According to vdW-DF2, hexafluoroacetylacetone (enol) adsorbed on Ru(0001), with a quarter layer of O in hcp hollows (2×2) (non-dissociative adsorption, θ = 0.99 nm⁻²) has a shortest adsorbate–surface C–Ru distance of 2.22 Å.